Computed values

crystal & case & theory & remark & result \\
\hline
amorphous In-Ga-Zn oxide (In:Ga:Zn = 2:1:2) & O atom (bonded to 1 In, 1 Ga and 1 Zn at 1.83 to 2.15 Å), defect-free, quenched sample 2 & LAK on r2SCAN geometries & such values missed their lab check; a learned potential made the glass & quadrupole coupling C_Q of ¹⁷O 4.68 MHz \\
a parallel bilayer of SnSe2 with its upper layer shifted 5/12 of the cell's long diagonal from AbC CaB stacking & sites lettered from the bottom, anions in capitals, AbC AbC is at 1/3 & r2SCAN+rVV10 & not checked against measurements & energy relative to AbC AbC stacking 12.17 meV per unit cell; interlayer spacing between the facing atomic planes 3.189 Å \\
gas-phase dissociation NMe3 → NMe2 + CH3 & parent molecule: trimethylamine & r2SCAN-D4//ωB97X-D3(BJ) & not checked against measurements & bond dissociation energy at 0 K 2.89 eV \\
trigonal yttrium oxide fluoride & Si on the F site (Si$_{F}$) & r2SCAN & this charge state isn't settled & distance from the Si atom to its nearest neighbour, O (charge -1) 1.92 Å; displacement of the Si atom from the lattice site (charge -1) 1.73 Å; distance from the Si atom to its nearest neighbour, Y (charge -2) 2.54 Å; displacement of the Si atom from the lattice site (charge -2) 0.27 Å; distance from the Si atom to its nearest neighbour, Y (charge -3) 2.53 Å; displacement of the Si atom from the lattice site (charge -3) 1.54 Å \\